1. LuRu2Sn intermetallic in Fm-3m, #225, (100) slab: r2SCAN E_surf 1.95 J m-2